First-principles data

Formula  Symmetry  Theory  Result
FeSnCl4  P21/c  r²SCAN+U+rVV10  formation energy -1.2 eV/atom
Ta$_{2}$MnCo$_{9}$  P4/mmm, No. 123  DFT-r2SCAN  net magnetic moment 1.1 μB/atom